Calculated properties

ZnKHTe in P2₁/m, neutral Zn vacancy defect (Vac_Zn); r2SCAN+rVV10; vacancy-induced Δμ_tot 0.00 Bohr magnetons
Nb₄Cu₄AgCs₁₀SbTe₂₀ in C2, neutral Cu vacancy defect (Vac_Cu); r2SCAN; vacancy-induced Δμ_tot 0.00 Bohr magnetons
Al₁₃ZnNaTe₂₀ in P1, neutral Al vacancy defect (Vac_Al); r2SCAN; vacancy-induced Δμ_tot 1 Bohr magnetons
Zr₅ScC₆ in C2/m, neutral C vacancy defect (Vac_C); r2SCAN; vacancy-induced Δμ_tot 0.92 Bohr magnetons
cubic Gd₂Ge₂O₇, neutral O vacancy defect (Vac_O); r2SCAN; vacancy-induced Δμ_tot 0.00 Bohr magnetons
PtNi₂Ta in Pmn2₁, neutral Ni vacancy defect (Vac_Ni); r2SCAN; vacancy-induced Δμ_tot 0.00 Bohr magnetons
TaMo2Ga2B4 in Pmma, neutral Ga vacancy; r2SCAN; vacancy-induced Δμ_tot 0.00 Bohr magnetons
Cs2AgSbBr6 double perovskite in Fm-3m, neutral Br vacancy; r2SCAN+rVV10; vacancy-induced Δμ_tot 1 Bohr magnetons
Ca2NiIrO6 in P21/c, neutral O vacancy; r2SCAN+U; vacancy-induced Δμ_tot 1.09 Bohr magnetons
CdBeSe2 in I-42d, neutral Cd vacancy; r2SCAN+rVV10; vacancy-induced Δμ_tot 1.75 Bohr magnetons
CuRhMg₂Sb₂ in P4̄m2, neutral Cu vacancy defect (Vac_Cu); r2SCAN; vacancy-induced Δμ_tot 0.00 Bohr magnetons
WMg₃O₆ in R3̄, neutral O vacancy defect (Vac_O); r2SCAN; vacancy-induced Δμ_tot 0.00 Bohr magnetons
Zn6Sc5N9 in R-3m, neutral N vacancy; LDA; vacancy-induced Δμ_tot 0.00 Bohr magnetons
Al₃₂Co₁₅Zr₁₂ in R3m, neutral Co vacancy defect (Vac_Co); r2SCAN; vacancy-induced Δμ_tot -0.39 Bohr magnetons
Ca₂₇Po₂S₂₅ in Immm, neutral S vacancy defect (Vac_S); r2SCAN; vacancy-induced Δμ_tot 0.00 Bohr magnetons
Ni₁₁Ge₃Si₃ in Pmn2₁, neutral Ni vacancy defect (Vac_Ni); r2SCAN; vacancy-induced Δμ_tot 0.00 Bohr magnetons
MoCrN₂ in P6₃/mmc, neutral N vacancy defect (Vac_N); r2SCAN; vacancy-induced Δμ_tot 0.34 Bohr magnetons
HfPbCa₂Si₂O₁₀ in P1̄, neutral O vacancy defect (Vac_O); r2SCAN; vacancy-induced Δμ_tot 0.00 Bohr magnetons
Mn₃O₁₀Se₃ in C2/m, neutral O vacancy defect (Vac_O); r2SCAN; vacancy-induced Δμ_tot 0.86 Bohr magnetons
SrLaMgFeO6 in P21/m, neutral O vacancy; r2SCAN+rVV10; vacancy-induced Δμ_tot 1.73 Bohr magnetons
MnBi₂Se₄ in C2/m, neutral Bi vacancy defect (Vac_Bi); r2SCAN+rVV10; vacancy-induced Δμ_tot 0.59 Bohr magnetons
In₅IrSc₃ in P6̄2m, neutral In vacancy defect (Vac_In); r2SCAN; vacancy-induced Δμ_tot 0.00 Bohr magnetons
AlZnMgAgTe₄ in I4̄, neutral Te vacancy defect (Vac_Te); r2SCAN; vacancy-induced Δμ_tot 0.00 Bohr magnetons
Cs2Cd3S4 in Ccce, neutral Cd vacancy; r2SCAN+rVV10; vacancy-induced Δμ_tot 0.00 Bohr magnetons
Ir₈Ag₈O₂₇ in R3m, neutral O vacancy defect (Vac_O); r2SCAN; vacancy-induced Δμ_tot 0.00 Bohr magnetons
BiSiAsO6 in P312, neutral O vacancy; r2SCAN; vacancy-induced Δμ_tot 0.00 Bohr magnetons
IrBaGe₃ in Cmcm, neutral Ba vacancy defect (Vac_Ba); r2SCAN; vacancy-induced Δμ_tot 0.00 Bohr magnetons
Mg₂BiLi₃O₆ in C2/m, neutral O vacancy defect (Vac_O); r2SCAN+rVV10; vacancy-induced Δμ_tot 0.00 Bohr magnetons
Nb₇HfAg₈O₂₄ in R3, neutral O vacancy defect (Vac_O); r2SCAN; vacancy-induced Δμ_tot 0.00 Bohr magnetons
Ga₄ZnNi₄Co₃ in P3̄m1, neutral Co vacancy defect (Vac_Co); r2SCAN; vacancy-induced Δμ_tot 1.66 Bohr magnetons
Ba₄NaSiS₄ in I4̄, neutral S vacancy defect (Vac_S); r2SCAN; vacancy-induced Δμ_tot 0.00 Bohr magnetons
Zr₂InLuN₂ in P6₃/mmc, neutral N vacancy defect (Vac_N); r2SCAN; vacancy-induced Δμ_tot 0.00 Bohr magnetons